r2SCAN meta-GGA predicts that NaLuAs$_2$O$_6$ (space group R3, rhombohedral) has a V/N of 13.4 Å^3/atom.